{"compound": "amorphous Al2O3 on amorphous In3GaZn2O8", "system": "added F atom (bonded to 1 Al at 1.80 Å and 1 In at 2.12 Å with an angle of 128°; 0.8 Å into the amorphous In3GaZn2O8 from the interface) at an O vacancy with added 2 F (charge 0; 0.7 Å into the amorphous In3GaZn2O8 from the interface) in a stack", "method": "HSE06", "remark": "one small model of the interface", "intrinsic-atomic-orbital (IAO) charge of F (ground state) [e]": -0.52}
{"compound": "SiO2 on Si(001)", "system": "added F atom (bonded to 1 Si at 1.58 Å; 3.0 Å into the amorphous SiO2 from the interface) at a regular Si-Si bond with added 2 F (charge 0; 1.1 Å into the amorphous SiO2 from the interface) in a stack", "method": "HSE06", "remark": "one small model of the interface; atoms move off their sites", "intrinsic-atomic-orbital (IAO) charge of F (ground state) [e]": -0.54}